a free-standing (001) slab of polar orthorhombic (Pca21) ZrO₂ with 12 cation layers (polar c axis, OH⁻ groups added to the positive face and H⁺ ions to the negative face, 1 of each per 27 Å² surface cell) was studied in r2SCAN+rVV10 (remark: not checked against measurements), where its mean metal–ligand bond distance ⟨d⟩ in metal layer 1 numbered from the positive polar face equals 2.094 Å, its mean metal–ligand bond distance ⟨d⟩ in metal layer 2 numbered from the positive polar face equals 2.152 Å, its mean metal–ligand bond distance ⟨d⟩ in metal layer 3 numbered from the positive polar face equals 2.149 Å, its mean metal–ligand bond distance ⟨d⟩ in metal layer 4 numbered from the positive polar face equals 2.149 Å, its mean metal–ligand bond distance ⟨d⟩ in metal layer 5 numbered from the positive polar face equals 2.149 Å and its mean metal–ligand bond distance ⟨d⟩ in metal layer 6 numbered from the positive polar face equals 2.149 Å.
An In atom (with a share of the trapped electrons; neighbours O at 2.11, 2.18, 2.18 and 2.46 Å; nearest metal In at 2.84 Å; 4.25 Å from the defect) at interstitial H (charge -1; as a hydroxyl; nearest metals Zn at 2.4 Å, Zn at 2.5 Å, In at 2.6 Å, Zn at 3.0 Å and Ga at 3.4 Å) in amorphous InGaZnO4 was studied in HSE06 ΔSCF on r2SCAN geometries (remark: not checked against measurements; a learned potential made the glass; metals trap two of the electrons, and in HSE06 such forms are almost never as stable as charge +1; without the cell's charged background, about 0.2 eV higher per unit of positive charge), where its ΔBE(In 3d) relative to the In mean in the defect-free film equals -0.47 eV.
Within BEEF-vdW on rescaled rev-vdW-DF2 geometries, As in place of one Si atom 1.9 Å below the Si-terminated TaSi2(10-12) surface (remark: the same calculation in rev-vdW-DF2 missed its lab check on pure metals) is found to have an energy change on replacing one silicon atom with arsenic drawn from gaseous AsH₃ less 3/2 H₂, the removed atom going to solid silicon of -0.26 eV and an impurity segregation energy, E(this site) − E(same site type 4.2 Å deep) of -0.14 eV.
Within r2SCAN+rVV10, trichloro(cyclopentadienyl)hafnium adsorbed on a full inhibitor layer of butanethiol (bound by BuSH → C4H9S* + ½ H2; 6.1 per nm²) on clean Cu(111) (surface cell area 1.48 nm²) is found to have a closest Hf···H contact, Hf of the molecule to H of an inhibitor of 3.30 Å, a height of the precursor's Hf relative to the undisturbed layer's topmost non-H atom of 4.1 Å and a sum of the Bader net atomic charges over the adsorbed molecule of 0.00 e.
Mg on Ga's site in beta-Ga2O3 [C2/m] (in its lowest form at each charge) was studied in DFT-HSE06 (remark: not checked against measurements), where its trace of the relaxation volume tensor for q = +1, E_F at the VBM equals 5.8 Å³ and its V_rel (q = +1, E_F = CBM) equals 13.2 Å³.
Within transition-state theory on r2SCAN+rVV10, the reaction N-[C2H6ClSi]* + HfCl4 → N-HfCl3* + [C2H6ClSi]Cl at a full inhibitor layer of dichlorodimethylsilane (bound by SiMe2Cl2 + H* → SiC2H6Cl* + HCl; 2.6 per nm²) on amorphous Si₃N₄ with 4.3×10¹⁴ cm⁻² NH₂ and 4.3×10¹⁴ cm⁻² NH (lateral cell area 1.16 nm², under 10 Pa of gas) (remark: not checked against measurements; a higher saddle may lie on the way; its edge-sharing tetrahedra may be unusually reactive; one patch of a glass that a learned potential made; the slab has a lower form; with estimated vibrations) is found to have a base-10 logarithm of the Arrhenius A factor for reaction from the adsorbed precursor state in s⁻¹ at 250 °C of 13.1 and a lg(k/s⁻¹) for the reaction starting from the adsorbed state, 250 °C of -17.8.
Within LAK on r2SCAN geometries, a Ga atom (bonded to 4 O; 2.63 Å from the defect) at interstitial H (charge +1; as a hydroxyl; nearest metals In at 2.4 Å, In at 2.6 Å, Ga at 2.6 Å, Ga at 2.6 Å and Zn at 2.7 Å) in amorphous mixed oxide of indium, gallium and zinc in the atomic proportions 3:2:1 (remark: such values missed their lab check; a learned potential made the glass) is found to have a ⁷¹Ga quadrupolar coupling constant C_Q of -16.3 MHz.
wurtzite-type Al₀.₇₅Sc₀.₂₅N with gallium substituted on 8.33% of the cation sites (biaxially strained (+3%) (0001) film, single Al₃₂Sc₁₂Ga₄N₄₈ SQS, coherent polarization reversal through the layered hexagonal phase) was studied in DFT-r2SCAN (remark: not checked against measurements), where its barrier height for polarization switching equals 136.2 meV per formula unit and its energy offset of the reversed-polarization state from the starting state, without dopant migration equals 4.3 meV per formula unit.